First-principles data

compound	symmetry	case	theory	remark	result	experiment
WTeO₆	No. 225	-	r2SCAN meta-GGA	-	calculated energy gap 2.1 eV	-
Ga2TeSe	P3m1	at 6 GPa	PBE+D3(BJ)	-	volumetric change -12.41 %	-
SnGe	No. 156	-	DFT (PBEsol)	-	V/N 29 Å³/atom	-
hexagonal zinc monoselenide	-	-	DFT (PBEsol)	-	frequency of the lowest Γ-point optical mode (negative values denote imaginary frequencies) 53.09 cm-1	-
B2 cobalt monoaluminide	No. 221	pressurized to 5 GPa	DFT (PBEsol)	-	electronic density of states near the Fermi level (within about 0.2 eV) 0.388 states/eV per atom	-
WSiC₂	No. 156	(10-10) biaxial strain, ε = +1.2%	DFT (PBE)	-	V/N 12 Å³/atom	-
Li₂VNiS₄	No. 12	-	DFT (PBEsol)	-	net magnetic moment μ 0.1 μB/atom	-
PtBi₄	No. 125	-	PET-OMat-S (machine-learned potential)	-	frequency of the lowest Γ-point optical mode (negative values denote imaginary frequencies) 41.30 cm-1	-
In₄Se₃S	-	atomically thin sheet	DFT (PBE)	doubtful	hole eff. mass (directional harmonic avg.) 2.851 mₑ	-
KNaVNbO₆	No. 47	-	SevenNet-l3i5 (machine-learned potential)	-	bulk elastic modulus 175 GPa	-
kieserite-type MgH2SeO5	C2/c	+1.5% uniaxial strain along [010]	HSE06@PBE	-	calculated Eg^dir 5.412 eV	-
CoPd	No. 65	+2% axial strain along [001] at fixed cross-section	MACE-MPA-0 (machine-learned potential)	-	energy relative to the unstrained structure 3.710 meV per atom; σ_uniaxial (tensile > 0) 4.333 GPa	-
CdZnS2	R-3m	-	DFT (PBE)	doubtful: so small a gap may close between the k-points	calculated energy gap 0.1 eV	-
PbCdSeTe	No. 160	-1.6% uniaxial deformation along [0001]	DFT (PBEsol)	-	calculated energy gap 0.0 eV	-
TaNbO4	P21/c	-	DFT (PBE)	-	V/N 12 Å³/atom	-
zinc tin trioxide	No. 155	pressurized to 7.5 GPa	HSE06@PBE	-	calculated energy gap 3.2 eV	ZnSnO3 (phase not stated): band gap 3.5 eV (1e+20 carriers per cm³)
Si₅C₇	No. 8	(010) biaxial strain, ε = -1%	r2SCAN meta-GGA	-	lattice constant a 12.57 angstrom; b lattice parameter 2.773 angstrom; c-axis length 7.212 angstrom; ρ 3.015 g/cm^3; average nearest-neighbor distance 1.700 angstrom; shortest Si nearest-neighbour distance 1.783 angstrom	-
β-trigermanium tetranitride	-	+1.6% axial strain along [0001] at fixed cross-section	DFT (PBE)	-	frequency of the lowest Γ-point optical mode (negative values denote imaginary frequencies) 104.7 cm-1; mean electronic dielectric constant ε∞ 5.363	-
LiZnC₁₂	No. 191	-	DFT (PBE)	-	V/N 13 Å³/atom	-
gadolinium copper oxide	No. 14	-	PBE+U	-	net magnetic moment μ 0.0 μB/atom	-
Ge4S5Te3	Cm	-	PBE+SOC	-	electronic density of states near the Fermi level (within about 0.4 eV) 0.368 states/eV per atom	-
GeSi₆C₆Sn	No. 160	+2% uniaxial deformation along [11-20]	DFT (PBE)	-	V/N 13 Å³/atom	-
Nb₂CuAl	No. 47	(001) biaxial strain, ε = -1%	LAK	-	electronic density of states near the Fermi level (within about 0.2 eV) 0.485 states/eV per atom; average Fermi velocity 4.388 10⁵ m/s	-
germanium(II) sulfide	-	atomically thin sheet, isotropic in-plane strain of +1.2%	DFT-LDA	-	electron affinity 3.8 eV	-